Calculated properties

- amorphous SiO2 bearing 2.1 trimethylsiloxy groups and 2.1 OH groups per nm², etch step (*O)3Si(OH) + HF(g) → (*O)2SiF(OH) + *OH (HF breaking the Si-O back bond), surface Si with pre-reaction bonds to O of 1.60, 1.61, 1.62 and 1.65 Å, of which the 1.60 Å one breaks, lateral cell area 1.45 nm²: transition-state theory on rev-vdW-DF2//r2SCAN+rVV10 (remark: r2SCAN+rVV10 missed its lab check on barriers; one patch of a glass that a learned potential made; one site of one small amorphous model) log10 of the rate of crossing the barrier in s⁻¹ (from the gas at 1 Torr, per free site, 25 °C) -13.9, log10 of the rate of crossing the barrier in s⁻¹ (from the gas at 1 Torr, per free site, 250 °C) -7.1, log10 of the rate of crossing the barrier in s⁻¹ (from the gas at 1 Torr, per free site, 600 °C) -3.4, log10 of the rate constant of crossing the barrier in s⁻¹ (from the adsorbed state, 25 °C) -10.2, log10 of the rate constant of crossing the barrier in s⁻¹ (from the adsorbed state, 250 °C) -0.6, log10 of the rate constant of crossing the barrier in s⁻¹ (from the adsorbed state, 600 °C) 4.5
- amorphous indium gallium oxide (In:Ga = 2:1 in atomic ratio) with interstitial hydrogen, number of atoms: 180, sample index: 7: HSE06 (relaxed in HSE06) (remark: a learned potential made the glass; the activation energy is too high, to judge by measurements) long-range migration barrier from the deepest site (charge +1) 1.48 eV
- GaN, H_{i}-B_{Ga}, charge +1, atom: B with 3 N at 1.52 Å, part of the defect: r²SCAN Bader charge of B (ground state) 2.16 e
- solid Co(cod)(C5H5), molecular crystal, space group P21/c, Z = 4 in the primitive cell: r2SCAN-D4//rev-vdW-DF2 (remark: the same calculation in rev-vdW-DF2 missed its lab check on differences between like compounds; melting and decomposition are ignored; this method overstates metal-organics' vapor pressures, on average over tenfold; a very soft mode may overstate the entropy and pressure) log10 of the vapor pressure in Pa (25 °C) 0.3, log10 of the vapor pressure in Pa (50 °C) 1.5, log10 of the vapor pressure in Pa (100 °C) 3.4, log10 of the vapor pressure in Pa (150 °C) 4.9, sublimation temperature at a vapor pressure of 1 Torr 338 K
- InGaZnO4 [P2/m], O_{i}-H_{i}, Ga and Zn ordered in rows, charge 0, spin 1/2, about C1 symmetry, nucleus: In with 6 O at 2.16 to 2.24 Å, 5.07 Å from the atom with the most spin: PBEsol on HSE06 geometries (remark: this charge is never the stable one) quadrupole coupling eQVzz/h of ¹¹⁵In 192 MHz, net spin on the atom (in its Voronoi cell) 0.000 electrons
- BuNH2 adsorbed on hydroxylated monoclinic ZrO2(-111), with 4.5 bridging OH per nm², adsorbed as the whole molecule, 0.75 per square nanometre: r2SCAN+rVV10 (remark: a bond of the surface opens) deformation energy of the surface 0.38 eV, deformation energy of the adsorbate 0.09 eV, interaction energy of the deformed adsorbate and surface -2.03 eV, nonlocal dispersion term of the adsorption energy -0.40 eV
- ZrCl4 on m-HfO2(-111) bearing 2.3 singly coordinated OH, 2.3 bridging OH and 2.3 molecular H2O per nm², adsorbed as the whole molecule, 0.76 per square nanometre: rev-vdW-DF2//r2SCAN+rVV10 (remark: not checked against measurements; a bond of the surface opens) adsorption energy (negative if bound) -2.23 eV
- Sr–Pb pair (neutral atoms, isolated), lowest electronic state found, relative to the separated-atom limit: scalar-relativistic PBE0 (remark: not checked against measurements) interaction energy (0.8 Å apart) 719.6 eV, interaction energy (0.9 Å apart) 445.9 eV, interaction energy (1 Å apart) 284.4 eV
- bare NiSi(010), in the setting Pnma, whose b is the shortest axis, N atom (bonded to 2 H and N) of intact adsorbed N2H4, coverage 0.89 per nm²: RPBE ΔSCF on r2SCAN+rVV10 geometries (remark: its lab check passed, but had no case like this; the thin slab distorts; the surface is metastable, as it has a lower form; at best metastable, as a reacted form is lower) core-level N 1s binding energy (from the Fermi level, calibrated to one measured line) 400.02 eV
- amorphous InGaZnO_x (In/Ga/Zn molar ratio 3/1/2), Zn atom (bonded to 4 O; 3.23 Å from the defect) at interstitial H (charge -1; as H on metal; nearest metals Zn at 1.7 Å, In at 2.0 Å, Ga at 2.9 Å, Zn at 2.9 Å and Zn at 3.2 Å): r²SCAN (remark: not checked against measurements; a learned potential made the glass; usually not the lowest form at this charge; without the cell's charged background, about 0.2 eV higher per unit of positive charge; with the core hole its sign may differ) initial-state Zn 1s binding-energy shift (relative to its element's mean in the defect-free film) -0.40 eV, initial-state Zn 1s binding-energy shift (relative to the same atom without the defect) 0.28 eV
- Ti(HN(CH3)2)N adsorbed on N/Ti-terminated TiN(100): rev-vdW-DF2 (remark: this method missed its lab check) formation energy (against Ti(s), CH4(g), NH3(g) and H2(g)) 1.57 eV
- a shorted capacitor of wurtzite Al0.67Sc0.33N (0001) between Pt(111) electrodes, 16 cation planes thick, ordered alloy with zigzag chains of the rarer cation, fcc Pt strained to fit the film, abrupt single-domain model, planes counted from the interface that the polarization points away from: r2SCAN+rVV10 (remark: not checked against measurements) mean cation Bader charge in cation plane 1 2.23 e, mean cation Bader charge in cation plane 2 2.23 e, mean cation Bader charge in cation plane 3 2.23 e, mean cation Bader charge in cation plane 4 2.23 e, mean cation Bader charge in cation plane 5 2.23 e, mean cation Bader charge in cation plane 6 2.23 e
- WSi2 [I4/mmm], point defect Cu_{W}: RPBE (remark: not checked against measurements) formation energy relative to that of Cu's most stable site (extreme W-rich limit, where a native defect costs no energy) 5.30 eV, formation energy relative to that of Cu's most stable site (extreme Si-rich limit, where a native defect costs no energy) 0.00 eV, formation energy relative to that of Cu's most stable site (chemical potentials midway between their two extremes) 1.66 eV
- P21/c monoclinic phase of Hf0.5Zr0.5O2 with In dopants on 12.5% of cation sites and Ta co-dopants on 12.5%, 0 GPa, Hf12Zr12In4Ta4O64 quasirandom supercell, single configuration: HSE06 on r2SCAN+rVV10 geometries (remark: not checked against measurements) highest filled level relative to the polar Pca21 phase's (aligned at the anions) 0.01 eV, lowest empty level relative to the polar Pca21 phase's (aligned at the anions) -0.25 eV
- H-terminated Ge(001)-(2×1), band of the bend of H bonded to two Ge (mixed with the bend of GeH bonded to two Ge; the higher in wavenumber of 2 such; one mode per cell) at the reacting site after the step H* + H* → H2(g) (with both atoms from the first of two neighbouring top atoms that aren't dimerised (GeH-H and GeH-H); each site atom also has an outer H), A_cell = 2.6 nm²: rev-vdW-DF2 (remark: not checked against measurements; the product may have lower forms) infrared intensity (per cell, field normal to the surface) 2.1 km/mol
- H–Cu pair (neutral atoms, isolated), most stable electronic state found: scalar-relativistic r2SCAN highest occupied orbital energy (0.25 Å apart) -5.99 eV, highest occupied orbital energy (0.3 Å apart) -6.03 eV, highest occupied orbital energy (0.35 Å apart) -6.09 eV, highest occupied orbital energy (0.4 Å apart) -6.14 eV, highest occupied orbital energy (0.45 Å apart) -6.19 eV, highest occupied orbital energy (0.5 Å apart) -6.22 eV
- the gas-phase dissociative electron attachment e⁻ + AgCl(CNMe) → Ag(CNMe)⁻ (as loosely held pieces) + Cl, CNMe: methyl isocyanide: CCSD(T)//ωB97X-D3(BJ) (remark: not checked against measurements) thermochemical threshold energy at 0 K 3.07 eV
- an O vacancy holding two H in amorphous In-Ga-Zn oxide (In:Ga:Zn = 1:3:6): DD-PBE0 (remark: a learned potential made the glass; not checked against measurements) standard deviation over sites of the reaction energy per H of filling the vacancy from H2 gas (charge 0 when empty and 0 when filled, Fermi level at the conduction band minimum) 0.25 eV, standard deviation over sites of the reaction energy per H of filling the vacancy from H2 gas (charge +2 when empty and 0 when filled, Fermi level at the conduction band minimum) 0.28 eV
- clean copper (111) versus OH-terminated amorphous SiO2 (4.1 OH/nm²), initial uptake of HfCl4 after the inhibitor 2,2,6,6-tetramethyl-3,5-heptanedione (enol) (100 Pa; a layer with a one-molecule gap in each cell wherever it stays), precursor partial pressure 10 Pa: transition-state theory on optB88-vdW//r2SCAN+rVV10 (no better than guessing on published processes) (remark: r2SCAN+rVV10 missed its lab check on sticking probabilities; first steps on ideal surfaces, not a film's selectivity; one patch of a glass that a learned potential made; the limits are for a further step that takes 1 s or no time; the slab has a lower form; this approach missed its lab check on selectivity; uptake on Cu(111) is rough; uptake on SiO2 may be too low) lower limit of log10 of the uptake rate on Cu(111) over that on SiO2 (150 °C) -4.0, lower limit of log10 of the uptake rate on Cu(111) over that on SiO2 (250 °C) -6.3, lower limit of log10 of the uptake rate on Cu(111) over that on SiO2 (350 °C) -10.6, upper limit of log10 of the uptake rate on Cu(111) over that on SiO2 (150 °C) 0.0, upper limit of log10 of the uptake rate on Cu(111) over that on SiO2 (250 °C) 0.0, upper limit of log10 of the uptake rate on Cu(111) over that on SiO2 (350 °C) 0.0
- clean Si0.75Ge0.25(001)-2×1, reaction GeH4(g) → GeH3* + H* (dissociative adsorption) at the two atoms of one dimer (bare Si and bare Si), 2.41 nm² cell: r2SCAN+rVV10 (remark: one random arrangement of the alloy) zero-point correction to the activation barrier (from the adsorbed state) -0.03 eV, zero-point correction to the transition-state energy (relative to the separated reactants) 0.00 eV, zero-point correction to the adsorption energy before reaction 0.03 eV, zero-point correction to the reaction energy (from the separated reactants to the product) 0.05 eV
- a 6-atom Au cluster on hydroxylated α-Al2O3(0001), with 15.3 bridging OH per nm², unreacted with the surface: HSE06+D3(BJ)//r2SCAN+rVV10 (remark: the same calculation in r2SCAN+rVV10 missed its lab check; a larger cell may hold a lower, longer shape; the flat form isn't level) energy of the heaped or upright form less the flat-lying form 0.25 eV
- SiH3 adsorbed on Mo(110) precovered with 10.7 F per nm², 1.12 nm² cell: rev-vdW-DF2 (remark: the layer rearranges into a higher form than its reference, and a lower one may exist; an adsorbed state may be short-lived; the layer has a lower arrangement that the search missed) shortest bond from adsorbate Si to surface Mo 2.48 Å, shortest bond from adsorbate H to surface Mo 1.83 Å, longest Si-H bond length within the adsorbate 1.74 Å
- bare W(110), reaction MoCl5 → MoCl4* + Cl* at a full inhibitor layer of bis(dimethylamino)dimethylsilane (bound by SiMe2(NMe2)2 → SiC4H12N* + C2H6N*; 1.3 per nm²), less one molecule per cell,, 1.48 nm² cell: r2SCAN+rVV10 (remark: not checked against measurements) transition-state energy (relative to the separated reactants) -6.18 eV, activation barrier (from the adsorbed state) 0.44 eV, shift of the transition-state energy by the inhibitor (inhibited less uninhibited surface, each at its best site) 0.58 eV, reaction energy (from the separated reactants to the adsorbed products) -6.50 eV
- YNiSi3 [Cmmm], relaxed using the r2SCAN functional, a the shortest axis and b the longest: GGA-PBEsol ballistic conductance per area (across the (111) plane) 0.419 ×10¹⁵ S/m²